When intermetallic Mn2Co4AlSn (R-3m) (fixed Mn2Co4AlGe cell) is calculated with GGA-PBEsol, the speed of sound (shear waves, polycrystal) is 3.642 km s⁻¹ and the Debye characteristic temperature from elastic data is 541.8 K.